DFT results

compound, symmetry, method, remark, excess enthalpy over a mechanical mixture of I-4 InGaAlBAs4 and I-4 InGaAlBN4 [meV/atom]
InGaAlBAs2N2, "P1, no. 1", LDA, doubtful: it includes the strain energy of another functional's geometry, 129.6